First-principles data

dhcp Al was studied in DFT-PBE, where its lowest zone-center optical phonon frequency (negative if imaginary) equals 80.21 1/cm.
Cu3Au7 [C2] (-1.5% isotropic strain within the (100) plane) was studied in DFT-PBE (remark: doubtful: the k-mesh, or the interpolation on it, may be too coarse), where its average DOS within approximately ±0.2 eV of the Fermi level equals 0.300 states/eV per atom.
Ge3Sn [P-4m2] (uniaxial [110] strain of -2.4%) was studied in GFN1-xTB (tight binding), where its energy relative to the unstrained structure equals 2.776 meV/atom and its tension-positive uniaxial stress equals -1.370 GPa.
Within DFT-r2SCAN, CuAu-ordered Ga2SbAs [P-4m2] (+1.5% isotropic strain within the (100) plane) is found to have an atomic volume of 26.3 Å3/atom.
Within DFT-PBE, AlScN2 [P3m1] is found to have a crystallographic density D_x of 3.307 g/cm3, a mean NN distance of 1.966 Å, an a-axis lattice constant of 3.323 Å, a c lattice constant of 10.50 Å and a mean bond length between the Al site and its 4 nearest neighbours of 1.964 Å.
Within rigid-ion Morse (force field), Zr2SrBaO6 [Amm2] (remark: doubtful) is found to have a compression modulus of 181 GPa.
Within optB88-vdW, InScN2 [P3m1] is found to have a lowest zone-center optical phonon frequency (negative if imaginary) of 114.9 1/cm.
MnSrP2 [P4/nmm] was studied in PET-OMat-S (machine-learned potential) (remark: not the ground state), where its lowest zone-center optical phonon frequency (negative if imaginary) equals -366.8 1/cm.